DFT results

* the gas-phase dissociative electron attachment e⁻ + MgCl(OtBu) → Mg(OtBu) + Cl⁻: PBE0-D3(BJ)//ωB97X-D3(BJ) (remark: not checked against measurements) thermodynamic threshold energy at 0 K 1.13 eV
* the gas-phase dissociative ionization e⁻ + V(O)Me3 → V(O)Me2⁺ + CH3 + 2 e⁻: CCSD(T)//ωB97X-D3(BJ) (remark: not checked against measurements; some of this molecule's thresholds have a large triples correction) thermodynamic threshold energy at 0 K 10.46 eV
* gas-phase dissociative electron attachment e⁻ + SnMe → Sn⁻ + CH3: CCSD(T)//ωB97X-D3(BJ) (remark: not checked against measurements) thermodynamic threshold energy at 0 K 0.98 eV
* gas-phase dissociative electron attachment e⁻ + In(OiPr) → In⁻ + OiPr: B2GP-PLYP-D3(BJ)//ωB97X-D3(BJ) (remark: not checked against measurements; an atom's spin-orbit lowering may be too small) thermodynamic threshold energy at 0 K 3.36 eV
* H atom elimination from RhH(PF3) upon gas-phase electron capture to leave the Rh(PF3)⁻ anion: B2GP-PLYP-D3(BJ)//ωB97X-D3(BJ) (remark: not checked against measurements) thermodynamic threshold energy at 0 K 1.03 eV
* reaction Rh(OAc)3(g) + e⁻ → Rh(OAc)2⁻(g) + OAc(g): PBE0-D3(BJ)//ωB97X-D3(BJ) (remark: not checked against measurements) thermodynamic threshold energy at 0 K 1.35 eV
* Cl atom elimination from HfH3Cl upon gas-phase electron capture to leave the HfH3⁻ anion: CCSD(T)//ωB97X-D3(BJ) (remark: not checked against measurements; a ground state's spin is unsure; spin-contaminated) thermodynamic threshold energy at 0 K 4.97 eV
* Se⁺ + F⁻ ion-pair channel in gas-phase electron–SeF collisions: r²SCAN-D4//ωB97X-D3(BJ) (remark: not checked against measurements) thermodynamic threshold energy at 0 K 9.98 eV
* gas-phase dissociative ionization e⁻ + BMe(NH2)2 → B(NH2)2 + CH3⁺ + 2 e⁻: CCSD(T)//ωB97X-D3(BJ) (remark: not checked against measurements) thermodynamic threshold energy at 0 K 14.26 eV
* the gas-phase dissociative electron attachment e⁻ + AlH2Et → AlH2 + C2H5⁻: CCSD(T)//ωB97X-D3(BJ) (remark: not checked against measurements) thermodynamic threshold energy at 0 K 3.48 eV
* gas-phase dissociative ionization e⁻ + BMe2(OEt) → BMe(OEt) + CH3⁺ + 2 e⁻: B2GP-PLYP-D3(BJ)//ωB97X-D3(BJ) (remark: not checked against measurements) thermodynamic threshold energy at 0 K 14.04 eV
* gas-phase dissociative ionization e⁻ + TaCl4(StBu) → TaCl3(StBu)⁺ + Cl + 2 e⁻: r²SCAN-D4//ωB97X-D3(BJ) (remark: not checked against measurements) thermodynamic threshold energy at 0 K 10.13 eV
* gas-phase dissociative ionization e⁻ + AlCl2(NHtBu) → AlCl(NHtBu)⁺ (rearranged) + Cl + 2 e⁻: PBE0-D3(BJ)//ωB97X-D3(BJ) (remark: not checked against measurements) thermodynamic threshold energy at 0 K 11.51 eV
* gas-phase dissociative electron attachment e⁻ + Co(OMe) → Co⁻ + OCH3: r²SCAN-D4//ωB97X-D3(BJ) (remark: not checked against measurements; a ground state's spin is unsure) thermodynamic threshold energy at 0 K 2.00 eV
* the gas-phase dissociative electron attachment e⁻ + Co(CO)(NO)(SMe2) → Co(CO)(NO)⁻ + Me2S: B2GP-PLYP-D3(BJ)//ωB97X-D3(BJ) (remark: not checked against measurements) thermodynamic threshold energy at 0 K 0.03 eV
* the gas-phase ion-pair formation e⁻ + SnHF → SnH⁺ + F⁻ + e⁻: r²SCAN-D4//ωB97X-D3(BJ) (remark: not checked against measurements) thermodynamic threshold energy at 0 K 9.13 eV
* the gas-phase dissociative electron attachment e⁻ + ZrF4(py) → ZrF4⁻ + pyridine, py: pyridine: r²SCAN-D4//ωB97X-D3(BJ) (remark: not checked against measurements) thermodynamic threshold energy at 0 K 0.47 eV
* gas-phase electron-impact dissociative ionization e + AsH(OH) → As(OH)⁺ + H + 2e: r²SCAN-D4//ωB97X-D3(BJ) (remark: not checked against measurements) thermodynamic threshold energy at 0 K 11.34 eV
* gas-phase dissociative electron attachment e⁻ + i-C3F7CN → CF3CFCN⁻ + CF3, parent molecule: heptafluoroisobutyronitrile: r²SCAN-D4//ωB97X-D3(BJ) (remark: not checked against measurements) thermodynamic threshold energy at 0 K 0.52 eV
* gas-phase ion-pair formation e⁻ + TaF5(NMe3) → TaF4(NMe3)⁺ + F⁻ + e⁻: PBE0-D3(BJ)//ωB97X-D3(BJ) (remark: not checked against measurements) thermodynamic threshold energy at 0 K 8.95 eV
* Cl⁻ production by DEA to gas-phase SF5Cl with SF5 as the neutral fragment: PBE0-D3(BJ)//ωB97X-D3(BJ) (remark: not checked against measurements) thermodynamic threshold energy at 0 K -1.14 eV
* reaction Al(NCO)2(g) + e⁻ → Al(NCO)⁻(g) + NCO(g): B2GP-PLYP-D3(BJ)//ωB97X-D3(BJ) (remark: not checked against measurements) thermodynamic threshold energy at 0 K 3.17 eV
* gas-phase dissociative ionization e⁻ + RhCp(py) → Rh(py)⁺ (rearranged) + Cp + 2 e⁻, py: pyridine: ωB97M-V//ωB97X-D3(BJ) (remark: not checked against measurements) thermodynamic threshold energy at 0 K 9.69 eV
* gas-phase dissociative electron attachment e⁻ + GaMe2(OEt) → GaMe2 + OEt⁻: r²SCAN-D4//ωB97X-D3(BJ) (remark: not checked against measurements) thermodynamic threshold energy at 0 K 2.34 eV